According to DFT (r2SCAN), a Zn atom (bonded to 4 O at 1.91 to 2.09 Å) in Ga-Zn-O in the amorphous phase (Ga:Zn at. ratio 1:5) (defect-free quenched configuration #5) (remark: such values missed their lab check; a learned potential made the glass) has a quadrupole coupling C_Q of ⁶⁷Zn of -24.4 MHz and a field-gradient asymmetry η of 0.17. At the r2SCAN on r2SCAN+rVV10 geometries level, a Ti atom (bonded to 4 Br, and to O of the surface) of intact adsorbed TiBr4 on dimerized Si(100) (2×1) fully covered by OH/H pairs, one per dimer, with the OH groups in line along one side of the row (surface concentration Γ = 0.85 nm⁻²) (remark: the surface is metastable, as it has a lower form; less sure, as electrons probably drifted into a level that the hole pulls down) shows a Bader charge of Ti (with the core hole, counting its charge) of 1.57 e and an adsorbate's gain of Bader electrons with the core hole (which overstates the charge transfer) of 0.62. According to LAK on r2SCAN geometries, a Zn atom (bonded to 4 O; 3.71 Å from the defect) at interstitial H (charge +1; as a hydroxyl; nearest metals In at 2.6 Å, In at 2.7 Å, In at 2.7 Å, In at 2.8 Å and In at 2.9 Å) in amorphous In-Zn oxide (In:Zn = 1:1) (remark: such values missed their lab check; a learned potential made the glass) has a quadrupole coupling C_Q of ⁶⁷Zn of 15.6 MHz. At the ωB97M-V//ωB97X-D3(BJ) level, the gas-phase dissociative electron attachment e⁻ + Mn(EtCp)(OH) → Mn(OH) + EtCp⁻ (remark: not checked against measurements) shows a thermochemical threshold energy at 0 K of 1.61 eV. At the r2SCAN on r2SCAN+rVV10 geometries level, a C atom (bonded to 3 H and C; 3.8 Å above the adsorbate-free surface's top heavy atom) of intact adsorbed AlEt3 on bare Co(0001) (coverage 1.19 per nm²) (remark: partly dissociated, with a bond stretched by over 18%; at best metastable, as a reacted form is lower) shows a Bader charge of C (ground state) of 0.01 e. At the hybrid DFT (HSE06) level, Pt on In's site in zinc-blende InP in F-43m (in its lowest form at each charge) (remark: the spin is unsure) shows a change in formation energy at a hydrostatic volume change of -1.5% (charge -1, Fermi level at the valence band top) of -94 meV, a change in formation energy at a hydrostatic volume change of +1.5% (charge -1, Fermi level at the valence band top) of 89 meV, a change in formation energy at -2% biaxial strain in the (001) plane in the most favourable orientation (charge -1, Fermi level at the valence band top) of -279 meV, a change in formation energy at +2% biaxial strain in the (001) plane in the most favourable orientation (charge -1, Fermi level at the valence band top) of -93 meV, a change in formation energy at -1% strain under uniaxial stress along [110] in the most favourable orientation (charge -1, Fermi level at the valence band top) of -94 meV and a change in formation energy at +1% strain under uniaxial stress along [110] in the most favourable orientation (charge -1, Fermi level at the valence band top) of -56 meV. According to RPBE//rev-vdW-DF2, CH3 on Ru(10-15) with 1.2 chd nm⁻² preadsorbed (1.69 nm² cell, chd: 1,3-cyclohexadiene) (remark: the same calculation in rev-vdW-DF2 missed its lab check on clean surfaces; the clean surface's cell may differ in width) has a change in adsorption energy from the clean surface (positive if weaker) of 0.23 eV. According to DD-r2SCAN, a pair made of Zn substituting for Ga and the Ga vacancy in cubic gallium(III) arsenide (net spin moment: 1 μB for charge -1, 0 μB for charge -2) (remark: the same atoms are lower as another defect; the spin is unsure; the pair isn't bound at some charges; from an extrapolated curve; such values missed their lab check) has a relaxation energy (charge -1, from the geometry of charge -2) of 0.15 eV and a Huang Rhys factor (charge -1, from the geometry of charge -2) of 12.